First-principles data

| crystal | symmetry | functional | largest local magnetic moment (spin contribution) [μ_B] | magnitude of the largest atomic orbital magnetic moment [μ_B] |
|---|---|---|---|---|
| fergusonite gadolinium tantalate | C2/c, no. 15 | PBEsol+SOC | 6.743 | 0.015 |